Simulation summary

1. amorphous oxide with a metal composition of In:Ga:Zn = 2:1:1, O atom (of those within 4 Å) whose 1s level changes most at interstitial H (charge -1): LAK on r²SCAN geometries (remark: such values missed their lab check; a learned potential made the glass; some sites aren't minima in HSE06; some sites include a lasting rearrangement of the glass; most sites probably have a lower form) mean magnitude of the ¹⁷O quadrupolar coupling constant C_Q over 32 sites 3.47 MHz, smallest magnitude of C_Q = e²qQ/h for ¹⁷O among 32 sites 1.31 MHz, unsigned ¹⁷O QCC (C_Q), max. over 32 sites 5.21 MHz, standard deviation (1σ) of the magnitude of the ¹⁷O quadrupolar coupling constant C_Q over 32 sites 1.14 MHz, site-averaged magnitude of C_Q for ¹⁷O coordinated to 2 In and 1 Zn (6 sites) 3.91 MHz